## ordered AlP0.5Sb0.5 (Cm)
PET-MAD-S 1.6+D3(BJ) (machine-learned potential) results
Hill-averaged shear modulus GH: 33.84 GPa
Hill-averaged Young's modulus: 86.39 GPa

## RhO2 (P42/mnm), F substituting for O, 25% F
DFT (PBEsol) results
remark: doubtful: the average over energy may be far from the value at the Fermi level itself, and can even change the other way
density of electronic states g(E) within roughly 0.4 eV on either side of the Fermi level: 0.566 states/eV per atom

## InAlO3 (R3c)
DFT (PBEsol) results
bulk elastic modulus: 184 GPa

## InTe (indium monotelluride) (P6_3/mmc), nanosheet, 2 layers
HSE06@PBE results
EA: 3.88 eV

## Rb2Mg8YLuSb8 (C2/m)
DFT (PBE) results
atomic volume: 30.2 Å^3/atom

## ordered ZnGa0.5Al0.5InO4 (C2/m)
DFT (PBE) results
atomic volume: 11.8 Å^3/atom

## MoSi2-type Ti2Zn, (110) facet, 10.6 Å film
DFT-LDA results
density of electronic states g(E) within roughly 0.2 eV on either side of the Fermi level: 1.368 states/eV per atom

## In3PAs2 (Imm2), (100) surface, 4.3 Å film
DFT (PBE) results
IP: 5.10 eV

## villiaumite (sodium fluoride)
r²SCAN+rVV10 results
maximum zone-centre phonon frequency ω_max of the modelled cell: 307.5 cm-1

## α-silicon nitride, V(N)^0 center (site 1 of 4), 28-atom cell, N-rich
PBE+D3(BJ) results
remark: doubtful: it includes the strain energy of another functional's geometry
defect formation energy: 5.68 eV

## CsGaS2-mC16 (C2/c), (001) facet, 11.0 Å film
DFT (PBEsol) results
EA: 2.21 eV

## LiAg2Ge (Fm-3m), (110) facet, 11.4 Å film
DFT (PBE) results
average nearest-neighbor distance: 2.742 Å
film thickness measured between the outermost atomic centers: 9.247 Å
shortest nearest-neighbor distance: 2.707 Å

## C49 HfSi2 (Cmcm), neutral H interstitial, 30-atom cell, Hf-rich
PET-MAD-S 1.6 (machine-learned potential) results
defect formation energy: 1.04 eV

## B1 rubidium iodide, Te(I) center, 1 in 16
PBE+D3(BJ) results
net spin magnetic moment per cell: 0.996 μB
highest spin moment of any atom: 0.416 μB

## TaWCo6 (P-6m2), Ta(Co)^0 center (site 2 of 2), 24-atom cell, from the pure elements
r2SCAN meta-GGA results
remark: doubtful: it includes the strain energy of another functional's geometry
defect formation energy: 1.59 eV

## ordered Ga0.5Al0.5BN2 (P3m1)
optB88-vdW results
remark: doubtful: it includes the strain energy of another functional's geometry
heat of formation: -0.89 eV/atom

## beta-Ge3N4 (P63/m), (0001) surface, 4.6 Å film
revPBE+D3(BJ) results
IP: 5.85 eV

## ordered Hf0.5Zr0.5O2 (I-4m2), O(i)^0 center, 30-atom cell
HSE06 hybrid DFT results
calculated widest DOS gap near the Fermi level EF: 5.939 eV
calculated E_gap (HOMO-LUMO): 5.939 eV

## ordered WTe1.5S0.5, nanosheet
r2SCAN meta-GGA results
remark: doubtful
IP: 4.68 eV

## ordered In0.5Al0.5Se (Cm), V(Se)^0 center (site 1 of 6), 36-atom cell
PBE+D3(BJ) results
average outward displacement of the defect's nearest neighbors: 0.380 Å
largest displacement of a host atom: 0.621 Å

## SnSi2Ge3 (P3m1), (11-20) facet, 4.0 Å film, hydrogen-capped
DFT-LDA results
z_max − z_min of the non-H nuclei in the slab: 2.151 Å
shortest distance between non-H atoms: 2.361 Å

## ZrPtGe (F-43m), (110) facet, 6.5 Å film
DFT (PBEsol) results
specific surface energy: 2.12 J/m²

## NaAuO2 (C2/m)
DFT-LDA results
calculated lowest direct band-gap energy E_dir: 1.282 eV

## C15 YIr2 (Fd-3m), Ni(Ir) center, 1 in 16
r2SCAN meta-GGA results
density of electronic states g(E) within roughly 0.4 eV on either side of the Fermi level: 0.667 states/eV per atom